Calculated properties

Sr2CuO2F2 in I4/mmm was studied in hybrid DFT (HSE06), where its density of states within about 0.2 eV of the Fermi energy equals 0.081 states/eV per atom.
Within r²SCAN0, ordered InP0.4As0.6 in Cm is found to have a volume of 26.8 Å^3/atom.
Pd3Zn in P-6m2 was studied in DFT (PBEsol), where its density of states within about 0.2 eV of the Fermi energy equals 0.941 states/eV per atom, its average electron speed at the Fermi level equals 3.609 10⁵ m/s, its free-carrier plasma energy averaged over all directions equals 5.934 eV, its basal-plane Drude plasma energy ħω_p equals 6.229 eV, its c-axis unscreened plasma energy equals 5.295 eV and its ρ × λ (directional average) equals 8.693 10⁻¹⁶ Ω m².
Within DFT (r2SCAN), PbSbO2I in Cmcm (remark: doubtful: two programs disagree under PBEsol) is found to have a CBM effective mass of 0.36 m₀.
Within DFT (PBEsol), TaGeAs in I4mm (remark: without LO-TO splitting) is found to have a highest phonon wavenumber at q = 0 (without LO–TO splitting) of 241 cm^-1.
Fe3GaSi2 in P6/mmm ((0001) in-plane biaxial strain of -0.8%) was studied in DFT (r2SCAN), where its density of states within about 0.4 eV of the Fermi energy equals 0.340 states/eV per atom, its highest Γ-point phonon frequency of the simulation cell equals 458.1 cm^-1, its highest spin magnetic moment among all atomic sites equals 1.993 μB, its strain energy per atom equals 1.813 meV per atom and its avg. in-plane stress (+ = tension) equals -2.967 GPa.
Sc2NiAg in P4/mmm was studied in HSE12s, where its calculated bandgap equals 0.00 eV.
Within r²SCAN+D4, LiThNSe in R-3m is found to have a volume of 19.0 Å^3/atom.